Formula	Symmetry	Case	Theory	Result
V₄GeS₈	I4̄m2, no. 119	Vac_S[0] (4-fold site), simulation box of 26 atoms	LDA	density of states within about 0.4 eV of the Fermi level 0.568 states/eV per atom; spin polarisation near the Fermi level 6.77 %; net spin moment of the cell 3.513 μB; largest spin moment on one atom 1.068 μB
WTaS₂Te₂	Cm, no. 8	2D sheet, 1-layer	r2SCAN+rVV10	density of states within about 0.2 eV of the Fermi level 0.546 states/eV per atom